Simulation summary

- PdSn₂ (Fm3̄m): GGA-PBEsol density of states within about 0.2 eV of the Fermi energy 0.389 states/eV per atom, avg. Fermi velocity v_F 9.596 10⁵ m/s, G_H 22.74 GPa, polycrystalline Young's modulus (Hill) 63.10 GPa, C11 127.2 GPa, C12 76.26 GPa
- CaInSe₂ (P4/mmm): r²SCAN density of states within about 0.2 eV of the Fermi energy 0.268 states/eV per atom, avg. Fermi velocity v_F 7.495 10⁵ m/s, G_H 23.04 GPa, polycrystalline Young's modulus (Hill) 60.53 GPa, C11 90.27 GPa, C12 39.39 GPa
- W₂Nb₂CN (P3m1): BEEF-vdW density of states within about 0.2 eV of the Fermi energy 0.513 states/eV per atom
- CaNiCu (Imma): r²SCAN density of states within about 0.2 eV of the Fermi energy 0.338 states/eV per atom, orientationally averaged unscreened plasma frequency 3.611 eV, direction-averaged ρλ 19.22 10⁻¹⁶ Ω m²
- SrSiSn₃ (Fmm2), in the unit cell of SrAlSn₃: HSE (remark: doubtful) density of states within about 0.2 eV of the Fermi energy 0.395 states/eV per atom
- Cu₃O (P3̄1m): AM05 density of states within about 0.2 eV of the Fermi energy 0.237 states/eV per atom
- Sc₂S (P3̄m1): SCAN density of states within about 0.2 eV of the Fermi energy 0.999 states/eV per atom, avg. Fermi velocity v_F 2.419 10⁵ m/s
- Mg₂Pt (I4/mcm): WC (remark: doubtful) density of states within about 0.2 eV of the Fermi energy 0.235 states/eV per atom
- CaAuAl (P6̄2m): GGA-PBEsol density of states within about 0.2 eV of the Fermi energy 0.580 states/eV per atom, G_H 34.94 GPa, polycrystalline Young's modulus (Hill) 90.43 GPa, C11 110.8 GPa, C12 50.54 GPa, C13 52.89 GPa
- Au₂SiSb (R3m): r²SCAN density of states within about 0.2 eV of the Fermi energy 0.452 states/eV per atom, avg. Fermi velocity v_F 8.862 10⁵ m/s, orientationally averaged unscreened plasma frequency 7.244 eV, Drude plasma frequency for light polarized in the basal plane 7.346 eV, c-axis Drude plasma frequency 7.036 eV, direction-averaged ρλ 9.284 10⁻¹⁶ Ω m²
- LaScNi₂Sn₂ (P3̄m1), under +2.25% shear between [112̄0] and [0001]: LDA density of states within about 0.2 eV of the Fermi energy 0.502 states/eV per atom, E_strain 1.609 meV/atom, σ_shear 1.155 GPa
- MnFe₂Pt₃ (P4/mmm): MS1 (remark: not the ground state) density of states within about 0.2 eV of the Fermi energy 0.605 states/eV per atom, spin polarization P close to the Fermi level -51.34 %, maximum spin magnetic moment on a single atom 3.980 Bohr magnetons
- In7Sn2 (P-31m), +1.6% biaxial strain in the (11-20) plane: OFR2 density of states within about 0.2 eV of the Fermi energy 0.450 states/eV per atom, E_strain 2.986 meV/atom, mean in-plane stress σ_∥ (positive = tensile) 1.189 GPa
- Hf₂NbRu₂Cu (P4mm): GGA-PBEsol density of states within about 0.2 eV of the Fermi energy 0.453 states/eV per atom, G_H 76.15 GPa, polycrystalline Young's modulus (Hill) 202.7 GPa, C11 317.1 GPa, C12 132.0 GPa, C13 160.9 GPa
- HfZr₂RuN₄ (P6̄m2): GGA-PBEsol density of states within about 0.2 eV of the Fermi energy 0.515 states/eV per atom
- RuAl₃ (Pmmn): vdW-DF-C09 density of states within about 0.2 eV of the Fermi energy 0.618 states/eV per atom
- 2H-tantalum disulfide, under uniaxial strain of +3% in the [112̄0] direction: r²SCAN+D3(BJ) density of states within about 0.2 eV of the Fermi energy 0.768 states/eV per atom, E_strain 9.152 meV/atom, tension-positive uniaxial stress 5.058 GPa
- Cu₂NiCo (P4/mmm): r²SCAN density of states within about 0.2 eV of the Fermi energy 0.802 states/eV per atom, avg. Fermi velocity v_F 2.877 10⁵ m/s, spin polarization P close to the Fermi level -67.89 %, maximum spin magnetic moment on a single atom 2.080 Bohr magnetons
- Y₂ScMg (P4mm): GGA-PBEsol density of states within about 0.2 eV of the Fermi energy 1.464 states/eV per atom, avg. Fermi velocity v_F 2.101 10⁵ m/s, G_H 18.64 GPa, polycrystalline Young's modulus (Hill) 49.02 GPa, C11 69.46 GPa, C12 23.37 GPa
- TaCo₃S₄ (P4̄3m): SCAN (remark: not the ground state) density of states within about 0.2 eV of the Fermi energy 0.343 states/eV per atom, spin polarization P close to the Fermi level -100 %, maximum spin magnetic moment on a single atom 2.005 Bohr magnetons
- HfVInN (P3̄m1): mBEEF density of states within about 0.2 eV of the Fermi energy 0.445 states/eV per atom
- Ca₂PtAuP₂ (P6̄m2): LAK density of states within about 0.2 eV of the Fermi energy 0.224 states/eV per atom
- TaWCr₂ (Fm3̄m): LDA density of states within about 0.2 eV of the Fermi energy 0.590 states/eV per atom, avg. Fermi velocity v_F 5.351 10⁵ m/s, G_H 113.5 GPa, polycrystalline Young's modulus (Hill) 300.7 GPa, C11 509.3 GPa, C12 173.3 GPa
- D019 Ni₃In: r²SCAN+rVV10 density of states within about 0.2 eV of the Fermi energy 0.839 states/eV per atom, spin polarization P close to the Fermi level -60.91 %, maximum spin magnetic moment on a single atom 0.322 Bohr magnetons